DFT results

crystal & symmetry & functional & average volume per atom [A^3/atom] \\
\hline
tetragonal ErCoC & P42/mmc, no. 131 & DFT (PBEsol) & 14.2 \\